DFT results

| crystal | symmetry | case | theory | remark | result |
|---|---|---|---|---|---|
| Ba3RhC3N3 | P63/m | (0001) surface, 8.6 Å film | GGA-PBEsol | - | γ_surf 0.6 J/m2 |
| Cs2IrFCl5 | I4mm | (100) facet, 7.1 Å thick film | r²SCAN+D3(BJ) | - | magnetic moment per atom 0.1 Bohr magnetons per atom |
| RuNi2Cu | P-6m2 | (11-20) surface, 6.4 Å film | HSE | - | density of states N(E) averaged over approximately EF ± 0.2 eV 0.557 states/eV per atom |
| lanthanum zirconium selenide LaZr4Se8 | R-3m | W replacing Zr (W_Zr) (site 2 of 2), 1-in-16 replacement | HSE | doubtful: it includes the strain energy of another functional's geometry | substitutional energy 4.1 eV |
| palladium chromium telluride PdCr2Te4 | I4_1/amd | neutral Pd-on-Te antisite defect (Pd_Te), supercell of 28 atoms | GGA-PBEsol | - | density of states N(E) averaged over approximately EF ± 0.4 eV 0.621 states/eV per atom; near-EF spin polarization 21.62 %; total magnetic moment per cell 21.62 μ_B; maximum site-projected spin moment 2.918 μ_B |
| PdBr2 (palladous bromide) | P4_2/mnm | - | HSE | - | density of states N(E) averaged over approximately EF ± 0.4 eV 0.330 states/eV per atom |
| HfRh2Zn intermetallic | P4/mmm | neutral Rh vacancy defect (Vac_Rh), 32 atoms per supercell, pure elements as reference | HSE | doubtful: it includes the strain energy of another functional's geometry | E_form 3.3 eV |
| hafnium vanadium nitride Hf2VN2 | C2/m | - | optB88-vdW | doubtful: it includes the strain energy of another functional's geometry | ΔEf -1.7 eV atom⁻¹ |
| strontium copper cobalt fluoride SrCuCo2F8 | Cmmm | (010) facet, 10.8 Å thick film | PBEsol+U | - | maximum site-projected spin moment 2.814 μ_B |
| magnesium cadmium sulfide MgCd2S3 | P3m1 | Al replacing Cd (Al_Cd) (site 4 of 4), 1-in-12 replacement | AM05 | - | calculated largest gap near EF 1.302 eV; calculated electronic gap between occupied and empty levels 0.000 eV |
| Y3Rh2Au3 intermetallic | - | (10-10)-oriented slab, thickness t ≈ 12 Å (ordered-cell indices) | r²SCAN | - | calculated bandgap 0.0 eV |
| Ni3GeSi | P-6m2 | (11-20) facet, 7.6 Å thick film | r²SCAN+rVV10 | - | γ_surf 2.0 J/m2 |
| Pt5PdSe12 | C2/m | - | rVV10 | - | density of states N(E) averaged over approximately EF ± 0.4 eV 0.297 states/eV per atom |
| Ba5Pd2Sn intermetallic | Fmmm | Sr replacing Ba (Sr_Ba) (site 3 of 3), 1-in-20 replacement | DFT-LDA | doubtful: it includes the strain energy of another functional's geometry | substitutional energy -0.1 eV |
| InAl3BAs5 | R3m | (11-20) facet, 5.9 Å thick film | r²SCAN+D3(BJ)-ATM | - | γ_surf 0.7 J/m2 |
| Ru2GeSi | Fm-3m | (110) facet, 4.2 Å thick film | HSEsol | doubtful: it includes the strain energy of another functional's geometry | γ_surf 2.1 J/m2 |